formula & symmetry & system & method & remark & result \\
\hline
beta-Ga$_{2}$O$_{3}$ & C2/m & Li-F pair (Li$_{\mathrm{Ga}}$–F$_{\mathrm{O}}$), charge +1, spin 1, on the Ga site with 4 O at a mean 1.84 Å and the O site with 3 Ga at a mean 1.91 Å, about Cs symmetry, nucleus: Ga with 4 O at 1.82 to 1.89 Å, 1.89 Å from the atom with the most spin, mean of 2 alike & r2SCAN on HSE06 geometries & the isotropic part lacks core polarization; in a test radical the isotropic part was over 25% off the all-electron value & Fermi contact term for ⁶⁹Ga -40.2 MHz; anisotropic part (A∥ − a$_{iso}$)/2 of the ⁶⁹Ga hyperfine interaction 0.68 MHz \\
gas-phase dissociative ionization e⁻ + Ta(NMe2)2 → Ta(NMe2)⁺ + NMe2 + 2 e⁻ & - & - & CCSD(T)//ωB97X-D3(BJ) & not checked against measurements; a ground state's spin is unsure & reaction threshold energy from thermochemistry at 0 K 10.66 eV \\